[MACE-MPA-0 (machine-learned potential)] monoclinic ordered W₀.₅Mo₀.₅Si₂ (space group C2/m): E_form = -0.4 eV per atom